Formula, Space group, Case, Functional, Remark, Result
a-InGaZnO4 (cooling rate 270 K/ps), -, "Zn atom (bonded to 4 O; 3.31 Å from the defect) at an O vacancy (charge +2; the missing O was bonded to 1 In and 2 Zn; nearest metals Zn at 1.9 Å, Zn at 2.3 Å, In at 2.4 Å, Zn at 3.3 Å and In at 3.3 Å)", LAK on r2SCAN geometries, such values missed their lab check; a learned potential made the glass, quadrupole coupling C_Q of ⁶⁷Zn 13.1 MHz
β-trisilicon tetranitride, -, "iron incorporated on the silicon sublattice (FeSi), charge -2, spin 2, about Cs symmetry, nucleus: Si with 4 N at 1.65 to 1.75 Å, 2.99 Å from the atom with the most spin", HSE06, the isotropic part lacks core polarization, principal ²⁹Si hyperfine value (smallest in size) 0.05 MHz; principal ²⁹Si hyperfine value (middle in size) 0.25 MHz; principal ²⁹Si hyperfine value (largest in size) -1.51 MHz
amorphous SiO2 with 4.1 OH per nm², -, "reaction O-[C8H11O2Si]* + HfCp(NMe2)3 → O-Hf(C5H5)(NMe2)2* + [C8H11O2Si]NMe2 (HfCp(NMe2)3 = (cyclopentadienyl)tris(dimethylamido)hafnium) at a full inhibitor layer of trimethoxy(phenyl)silane (bound by SiPh(OMe)3 + H* → SiC8H11O2* + CH4O; 2.1 per nm²), less one molecule per cell,, 1.45 nm² cell", r2SCAN+rVV10, an unconfirmed saddle; one patch of a glass that a learned potential made; the reference layer relaxed to a lower form; the slab has a lower form, Bader charge of the reacting O atom at the transition state -1.58 e; Bader charge of the reacting Si atom at the transition state 3.17 e; Bader charge of the reacting Hf atom at the transition state 2.40 e; Bader charge of the reacting N atom at the transition state -1.45 e
diamond cubic Si, Fd-3m, "Nb on Si's site, charge +1, Nb relaxed off the site", PBEsol (partly with r2SCAN force constants) + T-matrix, "not checked against measurements; from a small supercell, whose images affect the defect strongly", resonant phonon-scattering frequency 2.7 THz
"decomposition of adsorbed Ru(C6H6)(chd) to adsorbed Ru(C6H6) and adsorbed 1,3-cyclohexadiene on Ru(10-15)", -, "chd: 1,3-cyclohexadiene", optB88-vdW//rev-vdW-DF2, "the same calculation in rev-vdW-DF2 missed its lab check; the barrier may be too low, as DFT didn't follow the whole path; DFT didn't follow the whole path", activation barrier from the adsorbed reactant 0.22 eV; energy of the transition state relative to the gas-phase reactant -3.57 eV
HfO2 with an amorphous structure, -, "reaction Hf-O + H2 → Hf-H + H-O of one molecule with one Hf-O bond, at one representative 2 Å Hf–O bond, attacked Hf coordinated by 5 O, leaving O by 4 Hf at 102°, 108° and 123° to that bond", r2SCAN on r2SCAN+rVV10 geometries, "barely checked against measurements; a learned potential made the glass; other bonds change too; probably about 0.2 eV too low, to judge by coupled cluster on molecules; the search is unsure in glasses with a metal; includes the molecule's move from another atom, where it may react more easily; the attacked bond doesn't fully break; a higher saddle may lie on the way", activation barrier (from the molecule's lowest state beside the bond) 0.74 eV
Al diffusion along the Σ17 (410)[001] symmetric tilt grain boundary in fcc Cu, -, -, RPBE, the same calculation in r2SCAN missed its lab check; may depend on the cell's width, migration barrier of the pair of substitutional Al and a vacancy on Cu sites (along [1-40]) 0.78 eV; migration barrier of the Al interstitial or interstitialcy (along [1-40]) 1.06 eV
bare W(110), -, "reaction Hf(NMe2)4 → C8H23HfN4* + H* (by C-H scission; Hf(NMe2)4 = tetrakis(dimethylamido)hafnium) at a full inhibitor layer of HCOOH (bound by HCOOH → CHO2* + ½ H2; 7.4 per nm²), less one molecule per cell,, 1.48 nm² cell", rev-vdW-DF2//r2SCAN+rVV10, not checked against measurements, "transition-state energy (relative to the separated reactants) 0.34 eV; activation barrier (from the adsorbed state) 1.08 eV; shift of the transition-state energy by the inhibitor (inhibited less uninhibited surface, each at its best site) 3.38 eV; reaction energy (from the separated reactants to the adsorbed products) 0.11 eV"
amorphous Al2O3 with 7.2 OH groups/nm², -, "surface O atom (bonded to H, and to Si of the adsorbate; donating an H bond to O; 1.2 Å below the adsorbate-free surface's top heavy atom) beside reacted SiH2 (turned into H3OSi (with OH from the slab, on Al)), 0.90 nm⁻² coverage", r2SCAN on r2SCAN+rVV10 geometries, "one small patch, and a learned potential made the glass; the surface is metastable, as it has a lower form; other products may be lower", "Bader charge of O (ground state) -1.49 e; Bader charge of O (with the core hole, counting its charge) -0.89 e"
Al(CH3)Cl adsorbed on the Mo(110) surface, -, -, rev-vdW-DF2, "this method missed its lab check; a pose with a barely broken bond is lower; some starts fell apart, so it may be short-lived", "formation energy (against Al(s), CH4(g), HCl(g) and H2(g)) -1.84 eV"
a free-standing (100) film of 12 cation layers cut from rock salt (Fm-3m) MgO, -, bare, r2SCAN+rVV10, not checked against measurements, surface stress along the cell's 2.96 Å edge (positive if tensile) 3.45 N/m; surface stress perpendicular to the cell's 2.96 Å edge (positive if tensile) 3.45 N/m; magnitude of the shear surface stress along the cell's 2.96 Å edge 0.00 N/m
the D513 Ni2Al3(11-20) / 7.4 Cl atoms per nm² / D513 Ni2Al3(11-20) junction, -, "listed from the bottom up, close-packed rows parallel", r2SCAN, an idealized interface; a lower structure may exist, net Bader charge per area of the Cl -7.0 e/nm²